Computed values

- LaSnO$_{2}$Br (space group I4mm): DFT-PBEsol softest optical mode frequency at q = 0 (negative if unstable) 90.13 cm^-1
- ScHf5N4 (space group C2/m): PET-OMat-S (machine-learned potential) softest optical mode frequency at q = 0 (negative if unstable) 92.15 cm^-1